According to r2SCAN+U with independent particles and r2SCAN+U's gap, where absorption reaches 1 per μm, CuScO3 in Pnma (remark: by direct transitions alone, 0.05 eV above the indirect gap) has a photon energy at which the absorption coefficient reaches 1 μm⁻¹ of 1.38 eV. According to r2SCAN with independent particles and HSE06's gap, where absorption reaches 1 per μm, ZnSi7As2 in I-4m2 (remark: 0.83 eV above the gap) has a photon energy at which the absorption coefficient reaches 1 μm⁻¹ of 1.56 eV. At the r2SCAN with independent particles and HSE06's gap, where absorption reaches 1 per μm level, LaMgZnNbN4 in Cc (remark: by direct transitions alone, 0.77 eV above the indirect gap) shows a photon energy at which the absorption coefficient reaches 1 μm⁻¹ of 3.24 eV. According to r2SCAN with independent particles and G0W0's gap, where absorption reaches 1 per μm, orthorhombic-II zirconium dioxide (remark: 0.93 eV above the gap) has a photon energy at which the absorption coefficient reaches 1 μm⁻¹ of 5.61 eV. According to r2SCAN+rVV10 with independent particles and HSE06's gap, where absorption reaches 1 per μm, zirconium triiodide in Pmmn (remark: by direct transitions alone, 0.29 eV above the indirect gap) has a photon energy at which the absorption coefficient reaches 1 μm⁻¹ of 1.10 eV. According to r2SCAN with independent particles and HSE06's gap, where absorption reaches 1 per μm, Sc(C2H3O3N2)(OH)F in P21 (gap: HSE06, wavelength: 589, thickness: 500) has a photon energy at which the absorption coefficient reaches 1 μm⁻¹ of 6.27 eV. At the r2SCAN with independent particles and HSE06's gap, where absorption reaches 1 per μm level, Hg2MoO4 in Pc (remark: by direct transitions alone, 0.52 eV above the indirect gap) shows a photon energy at which the absorption coefficient reaches 1 μm⁻¹ of 3.46 eV. According to r2SCAN+D4 with independent particles and HSE06's gap, where absorption reaches 1 per μm, Ga2Ge2SeS in R3m has a photon energy at which the absorption coefficient reaches 1 μm⁻¹ of 1.21 eV.